Calculated properties

aqueous [Pt(CH2N5)(OH)(H2O)2], square planar, singlet, ligand bound by 1 ring N; ligand, in any protonation state: 5-aminotetrazolate by ωB97M-V/SMD//B3LYP-D4 with 12 explicit outer waters -> summed IAO partial charge of the outer waters 0.05 e
amorphous indium gallium zinc oxide with an atomic ratio of In:Ga:Zn = 1:3:6, O atom (bonded to 2 Ga and 1 Zn; 3.71 Å from the defect) at interstitial H (charge +1; as a hydroxyl; nearest metals Zn at 2.3 Å, Zn at 2.4 Å, Zn at 2.8 Å, Zn at 2.9 Å and In at 2.9 Å) by LAK on r2SCAN geometries (remark: such values missed their lab check; a learned potential made the glass) -> ¹⁷O NMR quadrupolar coupling parameter C_Q 5.45 MHz
a free-standing (100) film of 6 cation layers cut from polar orthorhombic (Pca21) HfO2, polar axis c, 1×2 cell, bare, doped with 1 Ca for Hf and 1 O vacancy per 51 Å² cell, dopants in the second cation layer by r2SCAN+rVV10 (remark: not checked against measurements; includes a move of the O vacancy to the surface) -> average ECN of Ca 6.4, mean Ca bond distance 2.334 Å, average net Bader charge per Ca atom 1.58 e, shortest Ca–V_O distance 3.77 Å, mean change in the vectors of bonds distant from the dopant sites 0.03 Å
α-cristobalite SiO2(101) with 4.9 single silanols per nm², surface O atom (bonded to 2 Si, and to Ru of the adsorbate; 2.0 Å below the adsorbate-free surface's top heavy atom) beside the adsorbed product of the step O-Ru(C5H5)* + H2O → O-Ru(OH)* + CpH (earlier: RuCp2 binds at O-H and loses Cp as CpH), coverage 0.61 per nm² by r2SCAN+rVV10 (remark: another spin state is lower; the product may have lower forms) -> shortest O–Si bond 1.64 Å, longest O-Si bond distance 1.68 Å, surface–adsorbate O–Ru bond length 2.14 Å
one-electron reduction of aqueous [Ni(NH3)5(H2O)]³⁺ to [Ni(NH3)5(H2O)]²⁺ by PBE0-D3(BJ)/SMD//B3LYP-D4 with no outer waters and a literature proton hydration energy (remark: the same calculation in ωB97M-V/SMD missed its lab check; the method's mean absolute error on like measurements is 0.38 V) -> standard electrode potential relative to the standard hydrogen electrode (SHE) 1.66 V
reaction Pt(CH3)2(CO)2(g) + 7/2 O2(g) → Pt(s) + 2 CO2(g) + 2 CO(g) + 3 H2O(g) by CCSD(T) with measured sublimation enthalpies -> reaction enthalpy at 298 K -15.51 eV
[Mn(C2H7NO)2(H2O)2]²⁺ complex in water, distorted octahedral, sextet, ligand bound by 2 alcohol OH and 2 amine N, protonated at coordinated alcohol O ×2; ligand, in any protonation state: ethanolamine by ωB97M-V/SMD//B3LYP-D4 with no outer waters -> Mn–N(amine) Wiberg bond index 0.20, Wiberg bond index between Mn and the ligand's alcohol OH 0.13, Wiberg bond index for Mn–O(aqua) 0.15
W on Hf's site near the interface of amorphous HfO2 on monolayer WS2, 5.7 Å into the amorphous HfO2 from interface 1, at a site bonded to 6 O by HSE06+D3(BJ) (remark: one site in one model; one charge is only metastable; this method missed its lab check) -> Franck–Condon level for the 0 → +1 charge change, measured up from the VBM of monolayer WS2 1.26 eV, E_rel (q: 0 → +1, after the vertical transition) 1.05 eV, total mass-weighted displacement, +1/0 3.1 amu^½ Å